Calculated properties

cubic AlGaPt (F-43m) by DFT (r2SCAN) → density 9.37 g/cm³, energy above competing phases 7 meV/atom, cohesive energy 4.84 eV/atom, states at Fermi level 0.36 per eV per atom
hexagonal SnYLi (P6_3mc) by DFT (r2SCAN) → density 5.11 g/cm³, energy above competing phases 8 meV/atom, cohesive energy 3.75 eV/atom, states at Fermi level 0.18 per eV per atom
C54 titanium digermanide (Fddd) by DFT (PBE) → density 6.61 g/cm³, energy above competing phases -8 meV/atom, cohesive energy 4.67 eV/atom, states at Fermi level 0.36 per eV per atom [experiment: density = 6.69 g/cm³ (TiSi2 type, X-ray)]
Fr3AuSn4 (Pmmn) by DFT (r2SCAN) → density 6.09 g/cm³, energy above competing phases -43 meV/atom
trigonal Bi3Tl2CsTe6 (P-3m1) by r2SCAN+rVV10 → density 7.32 g/cm³, energy above competing phases 1 meV/atom, cohesive energy 2.82 eV/atom
double perovskite TaScBa2O6 (Fm-3m) by DFT (r2SCAN) → density 7.09 g/cm³, energy above competing phases -103 meV/atom, cohesive energy 6.81 eV/atom
rhombohedral iron(III) fluoride by r2SCAN+rVV10 → density 3.89 g/cm³, energy above competing phases -259 meV/atom, cohesive energy 4.54 eV/atom [experiment: density = 3.52 g/cm³ (D0_12), cohesive energy = 4.25 eV per atom (heats of formation)]
LuNiIn2 (Cmcm) by DFT (r2SCAN) → density 9.70 g/cm³, cohesive energy 3.92 eV/atom, states at Fermi level 0.37 per eV per atom
tetragonal InPb2Br4Cl (I4/mcm) by r2SCAN+rVV10 → density 6.18 g/cm³, energy above competing phases 7 meV/atom, cohesive energy 3.07 eV/atom
monoclinic NiAg2LiSbO5 (C2/m) by r2SCAN+U → density 6.30 g/cm³, energy above competing phases 10 meV/atom
Y2ZrO5 (I-4m2) by DFT (r2SCAN) → density 5.28 g/cm³, energy above competing phases 168 meV/atom, cohesive energy 7.20 eV/atom
hexagonal ReZrP (P-62m) by DFT (r2SCAN) → density 11.00 g/cm³, energy above competing phases 87 meV/atom, cohesive energy 6.49 eV/atom, states at Fermi level 0.51 per eV per atom